Computed values

Task: estimate the PBEsol on r²SCAN+rVV10 geometries result for a free-standing (100) slab of polar orthorhombic (Pca21) HfO2 with 8 cation layers (polar axis c, with 2 H2O taken up on each face per 25 Å² cell) (remark: not checked against measurements).
Answer: total energy referenced to the bulk monoclinic (P21/c) crystal and isolated H2O molecules at T = 0 K 25.5 meV per cation and parent-crystal ΔE vs. bulk monoclinic (P21/c) 60.0 meV per cation

Q: What does r²SCAN+rVV10 give for a free-standing ZrO2 slab (parent phase: monoclinic P21/c, orientation: (111), cation layers: 5) (with 2 H2O taken up on each face per 49 Å² cell) (remark: not checked against measurements)?
A: The total energy referenced to the bulk monoclinic (P21/c) crystal and isolated H2O molecules at T = 0 K is 145.3 meV per cation.

Q: What does r²SCAN on r²SCAN+rVV10 geometries give for a free-standing Hf0.5Zr0.5O2 slab (parent phase: monoclinic P21/c, orientation: (110), cation layers: 8) (Hf and Zr in alternate planes, with 2 H2O taken up on each face per 38 Å² cell) (remark: not checked against measurements)?
A: The total energy referenced to the bulk monoclinic (P21/c) crystal and isolated H2O molecules at T = 0 K is 53.4 meV per cation and the parent-crystal ΔE vs. bulk monoclinic (P21/c) is 0.3 meV per cation.